Computed values

Calculations on Mg replacing In (Mg_In) in cubic indium arsenide (space group F-43m, No. 216) (charge -1) with PBEsol (remark: the host's gap nearly or wholly closes in this functional) yield an isotropic on-site force constant of Mg of 5.8 eV/Å². Calculations on Mg replacing Si (Mg_Si) in 4H-silicon carbide (4H polytype, quasi-cubic (k) Si site, charge -2) with PBEsol yield a minimum principal value of the onsite force-constant tensor Φii of the magnesium atom of 12.7 eV/Å², a Mg self-force constant in the principal direction of intermediate stiffness of 14.3 eV/Å² and an on-site force constant of Mg along the stiffest direction of 14.3 eV/Å². Calculations on Mg replacing Al (Mg_Al) in w-aluminum nitride (charge -1) with PBEsol yield a minimum principal value of the onsite force-constant tensor Φii of the magnesium atom of 12.5 eV/Å², a Mg self-force constant in the principal direction of intermediate stiffness of 14.9 eV/Å² and an on-site force constant of Mg along the stiffest direction of 14.9 eV/Å². With r²SCAN, we obtain for Mg replacing Al (Mg_Al) in zinc-blende aluminum arsenide (charge -1) an isotropic on-site force constant of Mg of 7.2 eV/Å².